Calculated properties

Q: What does DFT (PBEsol) give for SrPbHfTiO6 [Pmm2, no. 25] (-3.6% uniaxial strain along [100])?
A: The hole mass (harmonic mean over directions) is 0.505 m_e, the energy relative to the unstrained cell is 12.38 meV/atom and the uniaxial stress, positive in tension is -8.194 GPa.

Task: estimate the HSE06@PBE result for an ultrathin sheet of BiSbSeTe2 (+0.8% uniaxial strain in its plane, at right angles to a shortest lattice vector) (remark: doubtful: the k-points may have missed a band edge, or a crossing of bands).
Answer: ionization energy 5.58 eV